Computed values

Ti2ZrSnO8 (space group I-4) was studied in PBE+U (remark: doubtful: it includes the strain energy of another functional's geometry), where its mixing enthalpy with respect to I41/a TiZrO₄ and I41/a TiSnO₄ equals 1.688 meV atom⁻¹.